Simulation summary

When Ta5Rh [Cmmm] (+2% uniaxial strain along [100]) is calculated with HSE03, the volume is 17.3 Å³ per atom.